| Crystal | System | Theory | Remark | Binding energy (positive if bound) relative to 2 separate atoms of interstitial H 6.3 Å into the amorphous In3GaZn2O8 (Fermi level at the VBM of amorphous In3GaZn2O8) [eV] | Binding energy (positive if bound) relative to 2 separate atoms of interstitial H 6.3 Å into the amorphous In3GaZn2O8 (Fermi level at mid-gap of amorphous In3GaZn2O8) [eV] |
|---|---|---|---|---|---|
| an O vacancy with added 2 H near the interface of amorphous HfO2 on amorphous In3GaZn2O8 | 0.5 Å into the amorphous In3GaZn2O8 from interface 1 | HSE | one site in one model; a lower structure may be missing; the passivant doesn't stay bonded at the defect; a nearby site is lower; a lower state of another sort isn't counted; includes a wider rearrangement of the stack; not checked against measurements | -1.53 | -1.53 |